Compound	Symmetry	System	Method	Result
stannite Cu2ZnGeSe4	I-42m	Ga atom occupying a Cu lattice site, site fraction 1/8	r2SCAN	energy of substitution 0.8 eV
Co4InS8	F-43m	-	r2SCAN	cell length a 9.713 Å
La4ZnAl2	R-3m	(10-11) surface, 13.4 Å slab	HSE06	density of states within about 0.2 eV of the Fermi energy 0.779 states/eV per atom
Fe3Al2Si3	P-1	Ga atom occupying an Al lattice site (15-fold site), site fraction 1/8	r2SCAN	energy of substitution 0.5 eV
BaMgPF	P4/nmm	(100) surface, 8.6 Å slab	r2SCAN	electron affinity 2.1 eV
FeRhNi6	P4/mmm	Ru atom occupying a Fe lattice site, site fraction 1/4	PBEsol	energy of substitution 0.9 eV
Sc4Au3In	R-3m	(11-20) surface, 7.2 Å slab	SOGGA	density of states within about 0.2 eV of the Fermi energy 0.903 states/eV per atom
In3Ga4P6As	Cm	neutral In vacancy (site 2 of 3), 28-atom cell, from the pure elements	r2SCAN	ΔEf 4.6 eV
AgSbSe	Pnma	(010) surface, 8.6 Å film	PBEsol	surface energy 0.3 J/m^2
Hf2TiSiO8	I-4m2	Sc atom occupying a Ti lattice site, site fraction 1/4	r2SCAN	total magnetization of the cell 0.961 μ_B; maximum atom-resolved spin moment 0.055 μ_B
TaNb4Mn5	P4/mmm	-	PET-OMat-S (machine-learned potential)	atomic volume 14 Å^3/atom
Mg2TiIr5B2	P4/mbm	N atom occupying a B lattice site, site fraction 1/8	r2SCAN	cell length a 9.473 Å; cell parameter along the c axis 2.939 Å; mean distance between the dopant and its 6 nearest neighbours 2.170 Å; atomic volume change ΔΩ/Ω0 0.058 %